DFT results

Compound & Symmetry & Case & measured & Method & Remark & Result \\
\hline
Al & P31m & Hg substituting for Al (site 1 of 4), 1 in 54 & - & r²SCAN & - & density of states within about 0.4 eV of the Fermi level 0.430 states/eV per atom \\
Mg3Pt4Zn & C2/m & Hg substituting for Zn, 1 in 4 & - & r2SCAN+SOC & - & density of states within about 0.4 eV of the Fermi level 0.243 states/eV per atom \\
AlB2-type HfB$_{2}$ & P6/mmm & $\mathrm{Ta_{Hf}}$ center, on 1 of 8 sublattice sites & - & PBEsol & - & substitution energy 1.01 eV \\
In4Al3As2Sb5 & Cm & Pb substituting for In (site 3 of 4), 1 in 12 & - & AM05 & - & calculated gap between filled and empty levels 0.000 eV \\
NiGe$_{2}$ & Fm-3m & - & - & AM05 & - & density of states within about 0.4 eV of the Fermi level 0.380 states/eV per atom \\
SrAl2S4 & Cccm & neutral S vacancy (site 2 of 2), 28-atom cell, from the pure elements & - & r²SCAN & - & formation energy 4.05 eV \\
coesite (SiO2) & C2/c & Zn substituting for Si (site 1 of 2), 1 in 8 & - & WC & doubtful: it includes the strain energy of another functional's geometry & substitution energy 9.01 eV \\
Ti$_{4}$MoC$_{4}$N & R-3m & - & - & r2SCAN-L & - & density of states within about 0.4 eV of the Fermi level 0.343 states/eV per atom \\
ZrTiCu(100) & P4/nmm & d$_{slab}$ = 4.6 Å & - & r²SCAN & - & mean distance to the nearest neighbour 2.669 Å; distance between the film's outermost nuclei 2.850 Å; shortest distance between two atoms 2.569 Å \\
CaCu$_{2}$Al$_{2}$(100) & I4/mmm & d$_{slab}$ = 8.3 Å & - & HSE06 & doubtful & density of states within about 0.2 eV of the Fermi level 0.402 states/eV per atom \\
Ba$_{3}$LaO$_{4}$(010) & C2/m & d$_{slab}$ = 5.7 Å & - & HSE06 & - & work function 2.34 eV \\
Sc$_{4}$AsSe$_{4}$(110) & I4/m & d$_{slab}$ = 6.0 Å & - & vdW-DF-cx & - & surface energy 1.16 J/m2 \\
PdPtCo$_{2}$Ge$_{2}$ & P4mm & $\mathrm{Ga_{Ge}}$ center (next to 4 Co, 1 Pd and 4 Pt), on 1 of 8 sublattice sites & - & HSE12s & - & density of states within about 0.4 eV of the Fermi level 0.230 states/eV per atom; spin polarisation near the Fermi level 10.58 %; net spin moment of the cell 12.16 μB; largest spin moment on one atom 1.758 μB \\
BaRhIrSn$_{2}$(100) & P4/nmm & d$_{slab}$ = 4.6 Å & - & vdW-DF-cx & - & density of states within about 0.2 eV of the Fermi level 0.579 states/eV per atom \\
PdAu4Ag3 & - & (100) film, about 10 Å thick ({110} on the underlying tetragonal axes), with Cd for the outermost Ag & - & HSE06 & doubtful & density of states within about 0.2 eV of the Fermi level 0.225 states/eV per atom \\
CdHg$_{2}$STe$_{2}$ & Imm2 & - & - & PET-OMat-S (machine-learned potential) & - & volume 33.1 Å³/atom \\
Ti$_{4}$Ru$_{2}$NiAl$_{9}$ & P4mm & $\mathrm{Mn_{Ti}}$ center (site 4 of 4), on 1 of 8 sublattice sites & - & r2SCAN+rVV10 & doubtful: the cells may be in different spin or electronic states, so their differences needn't come from the stated change & density of states within about 0.4 eV of the Fermi level 0.581 states/eV per atom; spin polarisation near the Fermi level 2.40 %; net spin moment of the cell 6.072 μB \\
Zr$_{2}$PtSi$_{2}$ & P4/mbm & - & - & HSE06 & - & density of states within about 0.2 eV of the Fermi level 0.357 states/eV per atom \\
PtAu$_{3}$ & - & film, in (11-20) orientation,, thickness ≈ 7 Å, indexed as {110} in the underlying cubic cell, Li substituted for the outermost Au & - & PBEsol & - & mean distance to the nearest neighbour 2.635 Å; height between the outermost atoms 5.397 Å; distance from a replaced site to the nearest atom of the rest of the film 2.613 Å \\
SnO & Pca2$_{1}$ & $\mathrm{Sb_{Sn}}$ center, on 1 of 16 sublattice sites & undoped SnO (P4/nmm): band gap 0.7 eV (indirect, optical absorption) & HSE06 & - & calculated widest gap near the Fermi level 2.038 eV; calculated gap between filled and empty levels 0.000 eV \\
ScPt$_{6}$Zn & P4/mmm & $\mathrm{Hg_{Zn}}$ center, on 1 of 4 sublattice sites & - & r2SCAN+SOC & - & density of states within about 0.4 eV of the Fermi level 0.677 states/eV per atom \\
YSc$_{4}$AlN$_{6}$ & Cm & $\mathrm{Va_{Sc}}^{0}$ center (site 4 of 4), 24-atom simulation cell & - & r²SCAN & - & mean outward shift of the defect site's first shell of neighbours 0.097 Å; largest shift of a host atom 0.148 Å \\
Ti$_{9}$ZnIn$_{2}$ & P4/mmm & $\mathrm{O_{i}}^{0}$ center, supercell size: 24 atoms, reference: pure elements & - & PBEsol & - & formation energy -5.80 eV \\
BaLaNO & Pca2$_{1}$ & - & - & HSE06+SOC & - & calculated widest gap near the Fermi level 2.066 eV; calculated gap between filled and empty levels 2.066 eV \\
Ti$_{2}$VMoC$_{4}$(11-20) & R3m & d$_{slab}$ = 7.5 Å & - & HSE06 & - & density of states within about 0.2 eV of the Fermi level 0.243 states/eV per atom \\
NiSiO$_{3}$(001) & C2/c & d$_{slab}$ = 4.9 Å & - & PET-OMat-S (machine-learned potential) & doubtful: the cells may differ in a second way, such as a distortion that only some of them made, so their differences needn't come from the stated change & surface energy 1.12 J/m2 \\
Ca$_{3}$AlO & Pm-3m & $\mathrm{Zn_{Ca}}$ center, on 1 of 24 sublattice sites & - & r²SCAN & - & density of states within about 0.4 eV of the Fermi level 0.485 states/eV per atom \\
Sc3SiN & P4/mbm & (100) surface, 12.1 Å film & - & r²SCAN & - & mean distance to the nearest neighbour 2.281 Å; distance between the film's outermost nuclei 11.41 Å; shortest distance between two atoms 2.041 Å \\
Ti$_{3}$TaRu$_{2}$ & P4/mmm & - & - & SevenNet-l3i5 (machine-learned potential) & - & lowest optical phonon at the zone centre (negative if imaginary) 63.69 cm⁻¹ \\
TiCo$_{2}$Al$_{2}$ & R3m & - & - & PBEsol & - & elastic constant C13 103.1 GPa; elastic constant C33 299.8 GPa; elastic constant C44 39.23 GPa; largest spin moment on one atom 0.714 μB; Poisson's ratio (Hill average) 0.377; longitudinal speed of sound in a polycrystal 5.856 km/s \\
CaNiSb$_{2}$ & P4/nmm & $\mathrm{Va_{Ca}}^{0}$ center, 32-atom simulation cell & - & r²SCAN & - & density of states within about 0.4 eV of the Fermi level 0.543 states/eV per atom \\
TiNb$_{2}$Mo$_{3}$ & Cmm2 & $\mathrm{Va_{Mo}}^{0}$ center (next to 8 Mo), supercell size: 24 atoms, reference: pure elements & - & PBEsol & - & formation energy 3.70 eV \\